With PBEsol, we obtain for Cr3Si-type Nb<sub>3</sub>Sb (remark: doubtful: it includes the strain energy of another functional's geometry) a formation energy of -0.29 eV/atom.
With LDA, we obtain for cubic CsSnBr3 (space group Pm-3m) (remark: doubtful: it includes the strain energy of another functional's geometry) a formation energy of -1.47 eV/atom.
Calculations on CoPtNi<sub>4</sub>Cu<sub>2</sub> (space group No. 156) ((2+2) SL) with PBE (remark: doubtful: it includes the strain energy of another functional's geometry) yield a formation energy of 0.08 eV/atom.
With RPBE, we obtain for BaAuBi (space group No. 194) a formation energy of -0.83 eV/atom.